Computed values

a shorted capacitor of wurtzite Al0.67Sc0.33N (0001) between Al(111) electrodes, 8 cation planes thick, ordered alloy with zigzag chains of the rarer cation, fcc Al strained to fit the film, abrupt single-domain model, at the interface that the polarization points away from by r2SCAN+rVV10 (remark: not checked against measurements; an electrode reconstructed) => 2D density of N(film)···Al(electrode) close contacts 10.9 per nm², shortest distance from a film nitrogen atom to an electrode aluminum atom 1.92 Å, average contact length d_avg from nitrogen in the film to aluminum in the electrode 1.94 Å, 2D density of Sc(film)···Al(electrode) close contacts 14.5 per nm², shortest distance from a film scandium atom to an electrode aluminum atom 2.97 Å, average contact length d_avg from scandium in the film to aluminum in the electrode 3.24 Å